Calculated properties

Calculations on chd adsorbed on Ru(0001) precovered with 1.3 hfac per nm² (1.59 nm² cell, chd: 1,3-cyclohexadiene, hfac: hexafluoroacetylacetonate) with rev-vdW-DF2 (remark: this method missed its lab check on clean surfaces) yield an adsorption energy (negative if bound) of -2.75 eV.

With RPBE-D3//r2SCAN+rVV10, we obtain for AsH$_{3}$ on hydroxylated monoclinic HfO$_{2}$(001) with 7.6 bridging OH per nm² (molecular adsorbate, areal density 0.95 nm⁻²) (remark: not checked against measurements) an adsorption energy (negative if bound) of -0.35 eV.

With RPBE//rev-vdW-DF2, we obtain for H$_{2}$O on the hfac-covered Rh(211) surface (1.7 hfac nm⁻²) (1.78 nm² cell, hfac: hexafluoroacetylacetonate) (remark: the same calculation in rev-vdW-DF2 missed its lab check on clean surfaces; the layer rearranges into a lower form than its reference; the search may have missed a lower arrangement of the layer) an adsorption energy (negative if bound) of -0.52 eV.

Calculations on CH$_{3}$OH on the Al-terminated (10$\bar{1}$1) surface of Ni$_{2}$Al$_{3}$ with RPBE//rev-vdW-DF2 (remark: the same calculation in rev-vdW-DF2 missed its lab check) yield an adsorption energy (negative if bound) of -0.46 eV and a formation energy (against CH4(g), H2O(g) and H2(g)) of 0.83 eV.

Calculations on adsorbed Ir(C$_{2}$H$_{4}$)$_{2}$(acac) on the iridium (100) surface (acac: acetylacetonate) with r2SCAN+rVV10//rev-vdW-DF2 (remark: the same calculation in rev-vdW-DF2 missed its lab check) yield an adsorption energy (negative if bound) of -4.29 eV and a formation energy (against Ir(s), CH4(g), H2O(g) and H2(g)) of 7.34 eV.

Calculations on HCl adsorbed on the Si-terminated CoSi$_{2}$(111) surface pre-covered by 9.9 Cl nm⁻² (A = 1.12 nm²) with RPBE//rev-vdW-DF2 (remark: the same calculation in rev-vdW-DF2 missed its lab check on clean surfaces; the surface itself rearranges; the layer rearranges into a lower form than its reference; the layer has a lower arrangement that the search missed; may include a further rebuilding of the surface) yield an adsorption energy (negative if bound) of 0.06 eV and a change in adsorption energy from the clean surface (positive if weaker) of 0.06 eV.

With RPBE-D3//r2SCAN+rVV10, we obtain for SiH$_{2}$Cl$_{2}$ on β-Si$_{3}$N$_{4}$(0001) (6.0 Cl/nm², 6.0 NH/nm²) (molecular adsorbate, areal density 0.67 nm⁻²) (remark: not checked against measurements) an adsorption energy (negative if bound) of -0.23 eV.

Calculations on AsH$_{3}$ adsorbed on chlorinated rutile TiO$_{2}$(110) with 2.6 terminal and 2.6 bridging Cl per nm² (molecular adsorbate, areal density 0.87 nm⁻²) with rev-vdW-DF2//r2SCAN+rVV10 (remark: not checked against measurements; depends on the slab's thickness) yield an adsorption energy (negative if bound) of -0.68 eV.

Calculations on atomic chlorine adsorbed on the Si-terminated (110) surface of Mo$_{3}$Si with 14.8 preadsorbed fluorine atoms per nm² (A = 1.35 nm²) with optB88-vdW//rev-vdW-DF2 (remark: the same calculation in rev-vdW-DF2 missed its lab check on clean surfaces; the surface itself rearranges; the layer has a lower arrangement that the search missed; may include a further rebuilding of the surface) yield an adsorption energy (negative if bound) of -3.26 eV.

With optB88-vdW//rev-vdW-DF2, we obtain for WO$_{2}$Cl$_{2}$ adsorbed on the silicon-terminated (112) face of tetragonal WSi$_{2}$ already carrying 14.5 silicon adatoms per square nanometer (A = 1.24 nm²) (remark: the same calculation in rev-vdW-DF2 missed its lab check on clean surfaces; the surface itself rearranges; the search may have missed a lower arrangement of the layer) an adsorption energy (negative if bound) of -2.58 eV.

Calculations on CH3F adsorbed on Al-terminated D023-ZrAl3(110) with optB88-vdW//rev-vdW-DF2 (remark: the same calculation in rev-vdW-DF2 missed its lab check) yield an adsorption energy (negative if bound) of -0.33 eV and a formation energy (against CH4(g), HF(g) and H2(g)) of 0.75 eV.

With optB88-vdW//rev-vdW-DF2, we obtain for N$_{2}$O on the (110) surface of molybdenum precovered with 2.7 CH$_{2}$CHCH$_{2}$ species per nm² (A = 1.12 nm²) (remark: the same calculation in rev-vdW-DF2 missed its lab check on clean surfaces; an adsorbed state may be short-lived; it may split as it lands) an adsorption energy (negative if bound) of -3.24 eV.

Calculations on Pt(CH2CHCH2)2 adsorbed on Si-terminated PtSi(011) (axes b < a < c) precovered with 3.8 CH2CHCH2 per nm² (A = 1.58 nm²) with rev-vdW-DF2 (remark: this method missed its lab check on clean surfaces; the layer rearranges into a higher form than its reference, and a lower one may exist) yield an adsorption energy (negative if bound) of -2.36 eV and a change in adsorption energy from the clean surface (positive if weaker) of 1.52 eV.

Calculations on Ru(Me-amd)2(CO)2 adsorbed on Al-terminated RuAl(100) precovered with 2.5 CH3 per nm² (1.61 nm² cell, Me-amd: N,N'-dimethylacetamidinate) with RPBE//rev-vdW-DF2 (remark: the same calculation in rev-vdW-DF2 missed its lab check on clean surfaces) yield an adsorption energy (negative if bound) of -0.24 eV and a change in adsorption energy from the clean surface (positive if weaker) of -0.17 eV.

With HSE06-D3//r2SCAN+rVV10, we obtain for GeH$_{4}$ on 1L h-BN, free-standing (molecular adsorbate, areal density 0.74 nm⁻²) (remark: not checked against measurements) an adsorption energy (negative if bound) of -0.25 eV.

Calculations on atomic I adsorbed on Co/Si-terminated CoSi(100) precovered with 0.6 iPr-dad per nm² (1.56 nm² cell, iPr-dad: 1,4-diisopropyl-1,4-diazabutadiene) with r2SCAN+rVV10//rev-vdW-DF2 (remark: the same calculation in rev-vdW-DF2 missed its lab check on clean surfaces; the energy of spin polarization is rev-vdW-DF2's; the slab's lower magnetic state isn't used) yield an adsorption energy (negative if bound) of -2.97 eV.